{"compound": "surface reaction MoO2(NH)Br2(ads) → MoO2Br2(ads) + NH(ads) on Mo/N-terminated β-Mo2N(001)", "method": "r2SCAN+rVV10//rev-vdW-DF2", "remark": "the same calculation in rev-vdW-DF2 missed its lab check", "reaction barrier measured from the adsorbed reactant [eV]": 1.36}
{"compound": "surface reaction cyclo[C(CH2CH3)CH2CH2CHCHCH](ads) → cyclo[C(CH2CH3)CH2CHCHCHCH](ads) + H(ads) on Mo(110)", "method": "rev-vdW-DF2", "remark": "this method missed its lab check", "reaction barrier measured from the adsorbed reactant [eV]": 0.18, "energy of the activated complex relative to the reactant in the gas phase [eV]": -2.51}
{"compound": "reaction Ti(CH3NCH2)(N(CH3)2)3* → Ti(N(CH3)2)3* + CH3NCH2* on Al-terminated γ-TiAl(110)", "method": "optB88-vdW//rev-vdW-DF2", "remark": "the same calculation in rev-vdW-DF2 missed its lab check; a lower path, on which other bonds change too, may exist", "reaction barrier measured from the adsorbed reactant [eV]": 0.61}
{"compound": "the reaction AlH(CH3)2Cl* → Al(CH3)2Cl* + H* on Al-terminated θ-CuAl2(001)", "method": "r2SCAN+rVV10//rev-vdW-DF2", "remark": "the same calculation in rev-vdW-DF2 missed its lab check; an adsorbate has partly split", "reaction barrier measured from the adsorbed reactant [eV]": 0.36}
{"compound": "the reaction SiBrI3* → SiBrI2* + I* on Si-terminated hexagonal MoSi2(10-11)", "method": "r2SCAN+rVV10//rev-vdW-DF2", "remark": "the same calculation in rev-vdW-DF2 missed its lab check", "reaction barrier measured from the adsorbed reactant [eV]": 0.61, "energy of the activated complex relative to the reactant in the gas phase [eV]": -0.12}
{"compound": "SiF* → F* + Si* on Rh(111)", "method": "r2SCAN+rVV10//rev-vdW-DF2", "remark": "the same calculation in rev-vdW-DF2 missed its lab check; the slab's lower magnetic state isn't used", "reaction barrier measured from the adsorbed reactant [eV]": 2.08}
{"compound": "elementary step CH2C(CH2)NCH* + * → CH2C(CH2)N* + CH* on Si-terminated CoSi2(111)", "method": "optB88-vdW//rev-vdW-DF2", "remark": "the same calculation in rev-vdW-DF2 missed its lab check", "reaction barrier measured from the adsorbed reactant [eV]": 0.89}
{"compound": "CCCHCH(O)O* fragmentation step giving CHCC* + HCOO* on an W(110) slab", "method": "optB88-vdW//rev-vdW-DF2", "remark": "the same calculation in rev-vdW-DF2 missed its lab check", "reaction barrier measured from the adsorbed reactant [eV]": 1.19}
{"compound": "surface reaction Al(CH3)3_ads → Al(CH3)2_ads + CH3_ads at the Al/Sc-terminated (111) surface of Al3Sc", "method": "RPBE//rev-vdW-DF2", "reaction barrier measured from the adsorbed reactant [eV]": 0.30, "energy of the activated complex relative to the reactant in the gas phase [eV]": 0.10}
{"compound": "elementary step CH2CH* + * → CH2* + CH* on Si-terminated NiSi2(111)", "method": "rev-vdW-DF2", "remark": "this method missed its lab check", "reaction barrier measured from the adsorbed reactant [eV]": 1.99}
{"compound": "reaction CH* → C* + H* on Ru/Si-terminated CsCl-type RuSi(110)", "method": "rev-vdW-DF2", "remark": "this method missed its lab check; the surface itself rearranges", "reaction barrier measured from the adsorbed reactant [eV]": 1.08}
{"compound": "Ti(NH)I3(ads) → Ti(NH)I2(ads) + I(ads) on TiN(100) with mixed N/Ti termination", "method": "RPBE//rev-vdW-DF2", "reaction barrier measured from the adsorbed reactant [eV]": 0.37}
{"compound": "the reaction Ta(NH3)Cp(CO)* → Ta(NH2)Cp(CO)* + H* on N-terminated ε-TaN(10-11)", "method": "RPBE//rev-vdW-DF2", "remark": "the barrier may be far too high, as the path may not begin at the reactant's lowest pose", "reaction barrier measured from the adsorbed reactant [eV]": 0.58}
{"compound": "the reaction I2* → 2 I* on Si-terminated tetragonal WSi2(112)", "method": "rev-vdW-DF2", "remark": "this method missed its lab check; the saddle is mainly another motion than the bond's breaking", "reaction barrier measured from the adsorbed reactant [eV]": 0.04, "energy of the activated complex relative to the reactant in the gas phase [eV]": -1.21}
{"compound": "ligand dissociation step Al(N(CH3)2)Cl_ads → AlCl_ads + N(CH3)2_ads on the Al-terminated RuAl(100) slab", "method": "RPBE//rev-vdW-DF2", "reaction barrier measured from the adsorbed reactant [eV]": 1.07}
{"compound": "reaction Si2H6* → 2 SiH3* on Ni/Si-terminated NiSi(111) precovered with 2.6 Si per nm²", "system": "1.16 nm² cell", "method": "rev-vdW-DF2", "remark": "this method missed its lab check on clean surfaces' barriers", "reaction barrier measured from the adsorbed reactant [eV]": 0.67, "reverse barrier height, Eb,rev, from products at infinite separation on the surface [eV]": 1.65, "energy of the activated complex relative to the reactant in the gas phase [eV]": 0.28}